Simulation summary

Hg3AsClI2 [#6] by PBEsol (remark: doubtful: the gap is so narrow that the bands may be inverted) -> conduction-band effective mass 0.05 m_0
Sr2SeH2 [#164] by WC -> conduction-band effective mass 0.55 m_0
CdTiN2 [#166] by AM05 -> conduction-band effective mass 1.15 m_0
Sr3In2O6 [#139] by WC -> conduction-band effective mass 0.28 m_0